DFT results

formula, case, method, remark, "net GPC (Ru, 100 °C) [atoms/nm²]"
"thermal ALD recipe for Ru on Ru(0001) that doses Ru(acac)2(CO)₂, HI and H₂ in that order", "doses: 10 Pa for 2 s then 100 Pa for 10 s then 100 Pa for 10 s, with 5 s purges, acac: acetylacetonate", a mean-field microkinetic model on optB88-vdW//rev-vdW-DF2 (worse than guessing on published processes), "this model missed its lab check; the model has no sink for the precursor's carbon, so any that stays limits growth; no growth of Ru, with solid C favoured; that may be false, as this functional puts deposition too far uphill", 0.025